First-principles data

r²SCAN+rVV10 run on Li8NiMn3O12 (P2) finished: V/N = 8.0 Å³/atom
DFT-r2SCAN run on K2Ra2BaO4 (C2/m) finished: compression modulus = 35 GPa
DFT-HSE06 run on Ge(SeO3)(TeO3) (P213) finished: calculated E_g (direct) = 5.45 eV, calculated band gap with SOC = 5.37 eV
DFT-HSE06 run on Y2Si3O9 (P63/mcm) finished: HSE06 conduction-band complexity factor = 1, HSE06 conduction-band effective mass in the light-mass direction = 0.57 m₀, effective mass m* of electrons along the axis of largest mass from the HSE06 hybrid functional = 0.59 m₀, HSE06 minimum direct CB1–CB2 splitting near the CBM = 0.44 eV, assured N_v*K* for electrons (HSE06) = 1, assured m*_DOS,e (HSE06) = 0.57 m₀